Simulation summary

| crystal | case | theory | remark | binding energy (positive if bound) relative to interstitial H 5.3 Å into the GaN (Fermi level at the CBM of GaN) [eV] |
|---|---|---|---|---|
| an N vacancy with added H near the interface of pseudomorphic Al0.25Ga0.75N on GaN(0001) | 1.6 Å into the GaN from interface 1, the Ga face, (0001), of GaN against Al0.25Ga0.75N | HSE06 | one site in one model; not checked against measurements | 1.73 |